{"formula": "MnFe2", "sg": "P-3m1", "case": "+1.5% biaxial strain in the (10-10) plane", "xc": "SevenNet-0 (machine-learned potential)", "energy relative to the unstrained cell [meV/atom]": 2.153, "mean in-plane stress, positive in tension [GPa]": 2.214}
{"formula": "LaNi3", "sg": "R-3m", "case": "uniaxially strained by -2% along [1-100]", "xc": "PET-OMat-S (machine-learned potential)", "energy relative to the unstrained cell [meV/atom]": 2.111, "uniaxial stress, positive in tension [GPa]": -2.239}